Relaxed structures from a DFT study of the reaction Si2H6* → SiH3SiH2* + H* on Co/Si-terminated CoSi(100) precovered with 3.4 CH2CHCH2 per nm²

They can include metastable forms and reference structures, such as a clean host or a free molecule. Learned potentials proposed many of the starting structures, and made any amorphous part.

A slab (C12Co48H20Si48), relaxed in rev-vdW-DF2 with the first 48 atoms held:
128
Lattice="12.4992 0 0 -3.1248 9.3744 0 0 0 25" pbc="T T F"
Co 0 2.219 6
Co 6.25 2.219 6
Co 3.125 5.344 6
Co 9.374 5.344 6
Co 0 8.469 6
Co 6.25 8.469 6
Si 0.983 0 6.055
Si 7.232 0 6.055
Si 4.107 3.125 6.055
Si 10.357 3.125 6.055
Si 0.983 6.25 6.055
Si 7.232 6.25 6.055
Si 4.687 0.58 6.874
Si 10.937 0.58 6.874
Co 2.468 1.562 6.929
Co 8.718 1.562 6.929
Si 1.562 3.704 6.874
Si 7.812 3.704 6.874
Co -0.657 4.687 6.929
Co 5.593 4.687 6.929
Si -1.562 6.829 6.874
Si 4.687 6.829 6.874
Co 2.468 7.812 6.929
Co 8.718 7.812 6.929
Co 4.687 2.468 8.21
Co 10.937 2.468 8.21
Co 1.562 5.593 8.21
Co 7.812 5.593 8.21
Co -1.562 8.718 8.21
Co 4.687 8.718 8.21
Si 0.58 1.562 8.264
Si 6.829 1.562 8.264
Si 3.704 4.687 8.264
Si 9.954 4.687 8.264
Si 0.58 7.812 8.264
Si 6.829 7.812 8.264
Co 5.344 0 9.139
Co 11.594 0 9.139
Si 3.125 0.983 9.084
Si 9.374 0.983 9.084
Co 2.219 3.125 9.139
Co 8.469 3.125 9.139
Si 0 4.107 9.084
Si 6.25 4.107 9.084
Co -0.906 6.25 9.139
Co 5.344 6.25 9.139
Si 3.125 7.232 9.084
Si 9.374 7.232 9.084
Co 0.024 2.227 10.42
Co 6.255 2.235 10.419
Co 3.154 5.364 10.419
Co 9.394 5.351 10.403
Co 0.018 8.49 10.424
Co 6.26 8.461 10.409
Si 4.107 3.125 10.508
Si 10.36 3.126 10.482
Si 7.23 6.237 10.494
Si 0.99 6.273 10.476
Si -2.137 9.368 10.503
Si 4.096 9.364 10.488
Si 4.7 0.562 11.331
Si 10.943 0.569 11.274
Co 8.733 1.513 11.284
Si 1.6 3.696 11.299
Si 7.825 3.671 11.29
Co -0.662 4.692 11.307
Si -1.553 6.796 11.348
Si 4.712 6.799 11.319
Co 8.724 7.766 11.316
Co 2.468 1.54 11.407
Co 5.61 4.654 11.39
Co 2.468 7.792 11.39
Co 1.617 5.605 12.543
Co 4.696 2.453 12.594
Co 10.997 2.491 12.586
Co 7.869 5.551 12.568
Co -1.55 8.66 12.585
Co 4.712 8.7 12.566
Si 0.619 1.523 12.837
Si 6.84 1.554 12.84
Si 9.981 4.699 12.843
Si 6.854 7.786 12.815
Si 3.735 4.661 12.862
Si 0.578 7.777 12.872
Co 8.538 3.018 13.339
Co 8.444 9.347 13.339
Si 9.468 0.902 13.428
Si 0.103 4.034 13.37
Co 2.183 3.096 13.519
Co 5.43 6.167 13.469
Co 2.27 9.308 13.478
Si 3.241 0.859 13.63
Si 6.415 3.964 13.614
Co -0.82 6.057 13.588
Si 3.27 7.114 13.606
Si 9.388 7.204 13.602
C 5.959 0.398 15.427
C 2.57 0.951 15.449
C 1.791 2.23 15.403
C 5.935 6.745 15.396
C 2.095 8.581 15.445
H 7.047 0.371 15.54
C 2.451 3.462 15.528
C 6.18 4.199 15.527
C 5.381 5.46 15.478
C -1.844 5.891 15.465
H 7.008 6.875 15.504
C 9.527 6.872 15.505
C 2.732 7.231 15.456
H 0.714 2.179 15.597
H 10.387 4.839 15.597
C -0.507 6.273 15.618
H 1.942 0.079 15.679
H 4.328 5.365 15.745
H 2.015 6.441 15.695
H 5.353 7.62 15.682
H 5.487 1.324 15.757
H 3.515 3.45 15.777
H 1.057 8.634 15.765
H 1.91 4.348 15.86
H -0.291 7.306 15.893
H 5.656 3.371 16.022
H 7.172 4.326 15.989
H 0.218 5.537 15.964
H 8.636 6.446 15.979
H 9.8 7.802 16.028
H 3.381 1.018 16.192
H 3.566 7.178 16.168
